First-principles data

| crystal | symmetry | method | DFT+Hubbard-I bandgap, when zero or bounded by a 4f state [eV] |
|---|---|---|---|
| Sn2ZnSm | P4/nmm | PBEsol with Hubbard-I f levels | 0.0 |